DFT results

At the HSE06 (partly with r2SCAN force constants) + T-matrix and Boltzmann transport level, a Mn substitutional on Zn in rhombohedral ZnInGaO$_4$ in R3m (ordered approximant, q = +3 defect with 2 unpaired e⁻, 1E20 defects/cc, free-carrier scattering not included) (remark: the same calculation in r2SCAN missed its lab check on dopants that give free carriers; leaves out scattering by the defect's spin or reorientation; the real, disordered material conducts heat much less well) shows a mean phonon-defect scattering rate from the mass change alone (0.5 THz) of 0.00013 ns⁻¹, a mean phonon-defect scattering rate from the mass change alone (1 THz) of 0.0022 ns⁻¹, a mean phonon-defect scattering rate from the mass change alone (1.5 THz) of 0.013 ns⁻¹, a mean phonon-defect scattering rate from the mass change alone (2 THz) of 0.047 ns⁻¹, a mean phonon-defect scattering rate from the mass change alone (3 THz) of 0.55 ns⁻¹ and a mean phonon-defect scattering rate from the mass change alone (4 THz) of 2.6 ns⁻¹.
According to HSE06 (partly with r2SCAN force constants) + T-matrix and Boltzmann transport, a Ce substitutional on Ga in β-Ga$_2$O$_3$ (q = +1 defects on Ga(oct) sites at 1E20/cm³, excl. free-carrier scattering) (remark: the same calculation in r2SCAN missed its lab check on dopants that give free carriers; the longest shear waves are probably too slow) has a mean phonon-defect scattering rate from the mass change alone (1 THz) of 0.089 ns⁻¹.
At the r2SCAN + T-matrix and Boltzmann transport level, a Co substitutional on In in zinc blende InAs in F-43m (charge state -1, 3 unpaired electrons, free-carrier scattering neglected, defect concentration 1 × 10²⁰ cm⁻³) (remark: this method missed its lab check on dopants that give free carriers; leaves out scattering by the defect's spin or reorientation; the host's gap nearly or wholly closes in this functional) shows a mean phonon-defect scattering rate from the mass change alone (0.5 THz) of 0.015 ns⁻¹, a mean phonon-defect scattering rate from the mass change alone (1 THz) of 0.35 ns⁻¹, a mean phonon-defect scattering rate from the mass change alone (1.5 THz) of 4.8 ns⁻¹ and a mean phonon-defect scattering rate from the mass change alone (2 THz) of 18 ns⁻¹.
At the HSE06 (partly with r2SCAN force constants) + T-matrix and Boltzmann transport level, Cr on Zn's site in wurtzite ZnO in P63mc (charge +2, 2 unpaired electrons, no free-carrier scattering, 1e20 defects/cm³) (remark: the same calculation in r2SCAN missed its lab check on dopants that give free carriers; leaves out scattering by the defect's spin or reorientation; the longest shear waves are probably too slow) shows a mean phonon-defect scattering rate from the mass change alone (0.5 THz) of 0.00045 ns⁻¹ and a mean phonon-defect scattering rate from the mass change alone (1 THz) of 0.0068 ns⁻¹.